DFT results

Crystal  Space group  Theory  Total energy with respect to the rutile-type structure [meV per atom]
anatase titania  -  PBEsol  -19.86
scrutinyite-type stannic oxide  -  rigid-ion Morse (force field)  21.98
GeO2  I41/amd  PBEsol  73.03
magnesium hydride  Fm-3m, cubic  PET-OMat-S (machine-learned potential)  67.35